Simulation summary

A (1-10) slab of O6V5 (space group P-1) was studied in r2SCAN, where its ionization energy equals 2.68 eV. Ge2NbO6 (space group Cmcm) was studied in r2SCAN, where its formation energy equals -2.12 eV per atom. Within r²SCAN+rVV10, Fr2KSb (space group P4/nmm) is found to have a density of 5.58 g/cm³ and an energy above competing phases of -8 meV/atom. Within r²SCAN+U, Bi4Fe2O9 (space group P-421c) is found to have a density of 8.32 g/cm³ and an energy above competing phases of 124 meV/atom.